Simulation summary

## HfSSe in P3m1, +0.75% uniaxial strain along [1-100]
PBE+D3(BJ) results
cell volume per atom: 23 Å^3/atom